Calculated properties

Crystal; System; Theory; Remark; Lowest removal energy found among the sites, with any ligands supplied by the surface [eV]
initially bare (110)-oriented rutile GeO2 after replacement of 5.6 × 10¹⁴ O atoms/cm² with 2 F per atom removed; removal of one surface atom as GeF4(g), 1.07 nm² surface cell; rev-vdW-DF2//r²SCAN+rVV10; "not checked against measurements; an upper bound; sensitive to the slab's thickness"; 3.33